1. Ti$_4$C$_3$O (R-3m), neutral titanium vacancy ($\mathrm{V_{Ti}}$) (next to 3 C and 3 O), 32-atom supercell, referenced to the pure elements: MACE-MPA-0 (machine-learned potential) defect formation energy 4.26 eV
2. Zn$_2$IrTi (P2$_1$/m), (1 0 0)-oriented surface, 9.9 Å thick layer: DFT (PBEsol) specific surface energy 1.54 J/m²